| Formula | System | Method | Remark | Result |
|---|---|---|---|---|
| (101) surface of α-cristobalite SiO$_2$ with a single-silanol density of 4.9 nm⁻² | C atom (in C7H20HfN3; bonded to 3 H and C; one of 2 alike) of the adsorbed product of the step O-Hf(NEtMe)3* + MeNH2 → O-Hf(NHMe)(NEtMe)2* + HNEtMe (earlier: Hf(NEtMe)4 binds at O-H and loses NEtMe as HNEtMe), adsorbed at an areal density of 0.61/nm² | HSE06 ΔSCF on r2SCAN+rVV10 geometries | not checked against measurements; the product may have lower forms | ΔBE(C 1s) vs. C bonded to 3 H and 1 C in Hf(NEtMe)4(g) -0.36 eV |
| Ru(0001) surface with a 1/4 ML p(2×2) oxygen adlayer in hcp hollow sites | C atom (bonded to H, 2 C and Co, and to Ru of the surface) of intact adsorbed CoCp2, adsorbed at an areal density of 0.99/nm² | RPBE ΔSCF on r2SCAN+rVV10 geometries | not checked against measurements | C 1s binding energy shift relative to C bonded to 4 H in gas-phase CH$_4$, with the work function of the adsorbate-free surface added -0.92 eV |
| am-HfO$_2$ with a surface OH concentration of 6.7 per nm² | C atom (bonded to 3 H and C) of intact adsorbed EtOH, adsorbed at an areal density of 0.84/nm² | r2SCAN ΔSCF on r2SCAN+rVV10 geometries | not checked against measurements; one small patch, and a learned potential made the glass | core-level C 1s binding-energy shift (relative to C bonded to 3 H and C in gaseous EtOH) -1.03 eV; initial-state part of the C 1s shift (relative to C bonded to 3 H and C in gaseous EtOH) 0.21 eV; final-state (screening) part of the C 1s shift (relative to C bonded to 3 H and C in gaseous EtOH) -1.24 eV |
| bare Mo(110) slab | C atom (bonded to H and 2 C, and to 2 Mo of the surface) of intact adsorbed hexafluoroacetylacetone (enol), adsorbed at an areal density of 0.89/nm² | r2SCAN ΔSCF on r2SCAN+rVV10 geometries | not checked against measurements | core-level C 1s binding-energy shift (relative to C bonded to H and 2 C in gaseous Hhfac, after adding the adsorbate-free surface's work function) -2.67 eV; initial-state part of the C 1s shift (relative to C bonded to H and 2 C in gaseous Hhfac, after adding the adsorbate-free surface's work function) 0.42 eV; final-state (screening) part of the C 1s shift (relative to C bonded to H and 2 C in gaseous Hhfac, after adding the adsorbate-free surface's work function) -3.09 eV |
| diamond cubic silicon | C–H complex (C$_{i}$–H$_{i}$), charge -1, atom: C with 1 H at 1.10 Å and 3 Si at 1.88 to 1.89 Å, part of the defect | r2SCAN ΔSCF | such values missed their lab check; one k-point can split like atoms by about 0.3 eV | C 1s core-level shift with respect to C_Si in the 0 charge state -1.47 eV; initial-state contribution to the C 1s core-level shift relative to substitutional C on the Si site in charge state 0 -1.91 eV; C 1s XPS shift due to final-state effects (referenced to carbon substituting for silicon in the 0 charge state) 0.44 eV |